First-principles data

ordered Zn0.75Cd0.25Se (No. 215) was studied in LDA (remark: doubtful: it includes the strain energy of another functional's geometry), where its alloy formation enthalpy from the F-43m parent compounds ZnSe and CdSe equals 12.91 meV per atom.